Simulation summary

[HSE06 ΔSCF on r2SCAN geometries] corundum (alumina), yttrium–hydrogen defect pair (Y_Al–H_i), charge -1, atom: Y with 1 H at 1.83 Å and 6 O at 2.10 to 2.27 Å, part of the defect (remark: such values missed their lab check, which had only other elements): Y 3d binding energy minus that of yttrium substituting for aluminum in charge state 0 = -1.58 eV